DFT results

Al3Ru2 [I4/mmm, no. 139], P interstitial migration, transition state (highest barrier) for (001) in-plane diffusion, P surrounded by 3 Al and 2 Ru, host Al off its lattice positions by r2SCAN meta-GGA -> minimum P-Al distance 2.08 Å, minimum P-Ru distance 2.12 Å, d(P–V_Al) with the vacancy at the nearest ideal Al site 1.07 Å, site-to-site distance d for the P jump 2.18 Å